Within r2SCAN, Ca3Pt2P4 (C2/m) is found to have an ε″ (interband, 3 eV) of 11 and an ε″ (interband, 5 eV) of 6.5.
SrCa2Sb2 (No. 164) was studied in r2SCAN+rVV10, where its EFG Vzz (Sr) equals 0.37 ×10²¹ V/m², its EFG asymmetry (Sr) equals 0.00, its magnitude of the Sr quadrupole coupling constant equals 2.71 MHz, its highest Sr NQR frequency equals 0.452 MHz, its EFG Vzz (Ca) equals 0.81 ×10²¹ V/m² and its EFG asymmetry (Ca) equals 0.00.
Within r2SCAN, RbK2TcO4 (No. 121) is found to have a mean Bader effective charge QB of Rb of 0.85 e, a mean Bader effective charge QB of K of 0.85 e, a mean Bader effective charge QB of Tc of 1.97 e and a mean Bader effective charge QB of O of -1.13 e.
Sc4Ir2PdZn (No. 166) was studied in r2SCAN, where its maximum ρλ over the transport axes equals 13.8 ×10⁻¹⁶ Ω m².
RhIrAs6 (No. 12) was studied in r2SCAN, where its mean Rh Bader volume equals 17.1 Å3, its mean Ir Bader volume equals 19.4 Å3 and its mean As Bader volume equals 19.4 Å3.
LaY2In2 (Cmcm) was studied in r2SCAN, where its hyperbolic spectral bandwidth Δ(ħω) equals 0.00 eV and its mean imaginary dielectric constant ε₂ due to interband transitions at wavelengths of 800 to 2500 nm equals 35.
Tl2VI4Br2 (C2/m) was studied in r2SCAN+U+rVV10, where its mean Bader effective charge QB of Tl equals 0.66 e, its mean Bader effective charge QB of V equals 1.58 e, its mean Bader effective charge QB of I equals -0.47 e and its mean Bader effective charge QB of Br equals -0.50 e.
Rb3SBr (No. 62) was studied in r2SCAN+rVV10, where its volume equals 38.0 Å³/atom.
PtAuIn4 (No. 123) was studied in r2SCAN, where its maximum ρλ over the transport axes equals 11.9 ×10⁻¹⁶ Ω m².
(H3O)Cl·5H2O (No. 57) was studied in r2SCAN+SOC, where its spin-splitting energy ΔE (VB) equals 0.00 meV, its spin-splitting parameter α of the valence band equals 0.00 eV Å, its spin splitting of the conduction band equals 0.00 meV and its conduction-band spin-splitting constant α equals 0.00 eV Å.
Zr3Cu2In3 (No. 189) was studied in r2SCAN, where its ε′(633 nm) equals 2.6 and its dielectric loss factor ε″ at 633 nm wavelength equals 21.
Within r2SCAN, Mg4In2Ga5 (P2/m) is found to have an ε′(633 nm) of -35 and a dielectric loss factor ε″ at 633 nm wavelength of 17.
Within r2SCAN, Y2FeC2 (C2/m) (remark: metallic, and in good metals electrons carry most of the heat) is found to have a bulk/shear modulus ratio of 1.78, a P-wave velocity VP of 5.73 km/s, a speed of sound (transverse waves) of 3.25 km/s, a Debye sound velocity vD of 3.61 km/s, a Debye temp. of 427 K and a κ_min of 1.1 W/(m K).
Within r2SCAN, La3Pt5Zn6 (No. 59) is found to have a number of electrons in occupied 5d states per La atom of 2.4, a band center ε_5d − EF of occupied La states of -3.01 eV, a number of electrons in occupied 4f states per La atom of 0.2, a band center ε_4f − EF of occupied La states of -2.24 eV, a number of electrons in occupied 5d states per Pt atom of 9.2 and a band center ε_5d − EF of occupied Pt states of -3.37 eV.
Within r2SCAN+rVV10, La4SnSb2Te (No. 119) is found to have a shortest La–Sb bond length of 3.22 angstrom, a shortest La–Sn bond length of 3.26 angstrom and a shortest La–Te bond length of 3.26 angstrom.
Bi6HfO8(PO4)2 (No. 5) was studied in r2SCAN, where its computed bandgap energy equals 3.40 eV.
Within r2SCAN, HfZr2IrCu2Al3 (No. 38) is found to have a mean imaginary dielectric constant ε₂ due to interband transitions at wavelengths of 800 to 2500 nm of 30.
hcp Y (P63/mmc) was studied in r2SCAN, where its ε′(633 nm) equals 2.6 and its dielectric loss factor ε″ at 633 nm wavelength equals 20.
Within r2SCAN, Ba2Au3Zn4Ge (No. 115) is found to have a C11 of 92.1 GPa, a C12 of 41.7 GPa, a C13 of 56.2 GPa, a C33 of 87.8 GPa, a C44 of 18.6 GPa and a C66 of 8.3 GPa.
LaAg4In8 (No. 139) was studied in r2SCAN, where its ε″ (interband, 3 eV) equals 12 and its ε″ (interband, 5 eV) equals 2.6.
Within r2SCAN, La5Pt4AuAl15 (No. 107) is found to have a number of electrons in occupied 5d states per Au atom of 9.5, a band center ε_5d − EF of occupied Au states of -5.68 eV, a number of electrons in occupied 3p states per Al atom of 2.2 and a band center ε_3p − EF of occupied Al states of -2.99 eV.
Within r2SCAN, BaCaMgAl (No. 216) is found to have a mean Bader effective charge QB of Ba of 0.91 e, a mean Bader effective charge QB of Ca of 1.28 e, a mean Bader effective charge QB of Mg of -0.46 e and a mean Bader effective charge QB of Al of -1.73 e.
C17H10BrNO4 (P21) was studied in r2SCAN+rVV10 shifted to the HSE06 gap, where its n (λ = 589 nm, E at 26° to a) equals 1.82, its nb(589 nm) equals 1.88 and its index of refraction at 589 nm for light polarized 29° from the c-axis equals 1.98.
Within r2SCAN+U, CrHfTaO6 (No. 102) is found to have a net magnetic moment μ of 0.00 μB per atom.
Within r2SCAN+rVV10, RbCdScS3 (P21/m) is found to have an electron effective mass of 1.00 m₀.
Within r2SCAN, ordered Ba2.5Sr1.5Ni (No. 72) is found to have an E_f of 0.04 eV atom⁻¹.
Ca6Pd5Pt (Cmmm) was studied in r2SCAN, where its Drude plasma energy ħΩ_p equals 3.82 eV, its vF,rms equals 6.17 ×10⁵ m/s, its product of resistivity and mean free path equals 22.4 ×10⁻¹⁶ Ω m², its smallest principal plasma frequency equals 3.79 eV, its largest principal plasma frequency equals 3.84 eV and its ρλ along the most favorable axis equals 21.2 ×10⁻¹⁶ Ω m².
Sc4GeN2S (No. 187) was studied in r2SCAN, where its shortest Sc–N bond length equals 2.25 angstrom, its shortest Sc–S bond length equals 2.60 angstrom and its shortest Sc–Ge bond length equals 2.86 angstrom.
C7H8O9PbS (P-1) was studied in r2SCAN+rVV10, where its K0 equals 28 GPa.
ordered W0.5Mo0.5Cr2 (No. 216) was studied in r2SCAN, where its unscreened Drude plasma energy equals 3.50 eV, its lowest-energy plasmon equals 10.64 eV, its percentage of solar radiation absorbed by an opaque slab equals 37 %, its T_vis of a 10 nm film equals 11 % and its mean imaginary dielectric constant ε₂ due to interband transitions at wavelengths of 800 to 2500 nm equals 49.
BeAl2S4 (I-4) was studied in r2SCAN, where its electron effective mass equals 0.41 m₀.
Within r2SCAN+rVV10, K2PaUSe4 (No. 10) is found to have a number of electrons in occupied 5f states per U atom of 3.1, a band center ε_5f − EF of occupied U states of -0.87 eV, a number of electrons in occupied 4p states per Se atom of 4.6 and a band center ε_4p − EF of occupied Se states of -3.78 eV.